Calculated properties

Q: What does r2SCAN give for P-site S (S_P) (8-fold site) in P4Sr3 [Cc, monoclinic] (1 out of 16)?
A: The energy of substitution is -0.19 eV.

Task: estimate the WC result for Mg-site La (La_Mg) in MgO4Zn3 [P3m1, trigonal] (1 out of 4) (remark: doubtful: it includes the strain energy of another functional's geometry).
Answer: energy of substitution 0.45 eV

Q: What does r2SCAN+D3(BJ) give for Se-site S (S_Se) (site 1 of 3) in MoNbSe3Te [P3m1, trigonal] (1 out of 12) (remark: doubtful: the cells may differ in a second way, such as a distortion that only some of them made, so their differences needn't come from the stated change)?
A: The energy of substitution is -0.36 eV.

Task: estimate the AM05 result for Pd-site Au (Au_Pd) in MgCu2-type BaPd2 (1 out of 16) (remark: doubtful: it includes the strain energy of another functional's geometry).
Answer: energy of substitution 0.13 eV

Task: estimate the MACE-MPA-0 (machine-learned potential) result for Sr-site La (La_Sr) in As2Cd2Sr [P-3m1, trigonal] (+1.2% biaxial strain in the (0001) plane (indexed on the ordered cell), 1 in 6).
Answer: energy of substitution -0.19 eV

Q: What does PBE give for Zr-site Nb (Nb_Zr) in N3Ti2Zr [C2/m, monoclinic] (1 out of 5)?
A: The energy of substitution is 1.12 eV.

Q: What does PET-OMat-S+D3(BJ) (machine-learned potential) give for La-site Zr (Zr_La) in AlLaO3 [Imma, orthorhombic] (1 out of 8)?
A: The energy of substitution is 2.55 eV.

Q: What does MACE-MPA-0 (machine-learned potential) give for Fe-site Ga (Ga_Fe) in FeTe [Cmme, orthorhombic] (biaxial ε∥ = -2.4% on (001), doping level 1/16) (remark: doubtful: it includes the strain energy of another functional's geometry)?
A: The energy of substitution is 0.13 eV.

Task: estimate the LDA result for Al-site In (In_Al) (next to 12 Al) in Al2Zn [P-3m1, trigonal] (1 out of 16) (remark: doubtful: it includes the strain energy of another functional's geometry).
Answer: energy of substitution 0.76 eV

Task: estimate the PET-OMat-S (machine-learned potential) result for Nb substituting for Pt (next to 6 Te) in PtSeTe [P-3m1] (1 in 8).
Answer: energy of substitution 0.50 eV

Task: estimate the PBE+D3 result for S-site As (As_S) (4-fold site) in BrPbS2Sb [C2/m, monoclinic] (1 out of 12) (remark: doubtful: it includes the strain energy of another functional's geometry).
Answer: energy of substitution 1.55 eV

Task: estimate the PET-OMat-S (machine-learned potential) result for Sn-site In (In_Sn) in IScSe2Sn [I-4m2, tetragonal] (1 out of 5).
Answer: energy of substitution -0.05 eV

Task: estimate the PET-OMat-S (machine-learned potential) result for Si-site Sb (Sb_Si) (site 1 of 2) in 4H-CSi (1 out of 16).
Answer: energy of substitution 3.64 eV

Task: estimate the MACE-MPA-0 (machine-learned potential) result for O-site Cl (Cl_O) (next to 1 Al and 2 Nb) in AlNbO4 [Pbcn, orthorhombic] (1 out of 32).
Answer: energy of substitution 2.44 eV

Task: estimate the PBE result for Hf-site Ti (Ti_Hf) in rock-salt CHf [Fm-3m, cubic] (1 out of 16) (remark: doubtful).
Answer: energy of substitution 0.61 eV

Q: What does PW91 give for Sb-site S (S_Sb) (site 2 of 2) in BiGa4Sb3 [P-4m2, tetragonal] (1 out of 12) (remark: doubtful: it includes the strain energy of another functional's geometry)?
A: The energy of substitution is -0.15 eV.

Q: What does SevenNet-0 (machine-learned potential) give for Zr-site Sn (Sn_Zr) (next to 3 C and 3 N) in CN2Zr3 [P-3m1, trigonal] (1 out of 12)?
A: The energy of substitution is 4.85 eV.

Q: What does LAK give for O substituting for C in Nb2CP [P63/mmc] (1 in 8) (remark: doubtful: it includes the strain energy of another functional's geometry)?
A: The energy of substitution is -1.30 eV.

Q: What does SevenNet-l3i5 (machine-learned potential) give for C-site N (N_C) in CZr [P6_3/mmc, hexagonal] (1 out of 16)?
A: The energy of substitution is -2.55 eV.

Task: estimate the r2SCAN result for As substituting for Si (next to 1 Pd, 3 Pt and 5 Ti) in Ti2PtPdSi2 [Pmn21] (1 in 8) (remark: doubtful: it includes the strain energy of another functional's geometry).
Answer: energy of substitution 0.59 eV

Task: estimate the SevenNet-l3i5 (machine-learned potential) result for Hg-site Cu (Cu_Hg) (site 1 of 3) in Cd3Hg3STe5 [Cm, monoclinic] (1 out of 9).
Answer: energy of substitution 0.16 eV

Task: estimate the PET-OMat-S+D3(BJ) (machine-learned potential) result for In-site Zr (Zr_In) in GaInO3 [R32, rhombohedral] (1 out of 8).
Answer: energy of substitution -4.53 eV

Task: estimate the rev-vdW-DF2 result for As substituting for Si in Ba3Al3SiGe2 [R32] (1 in 4) (remark: doubtful: it includes the strain energy of another functional's geometry).
Answer: energy of substitution -0.64 eV

Task: estimate the SevenNet-0 (machine-learned potential) result for Ge-site Sb (Sb_Ge) in Cu2FeGeS4 [I-42m, tetragonal] (1 out of 4) (remark: not the ground state).
Answer: energy of substitution 0.72 eV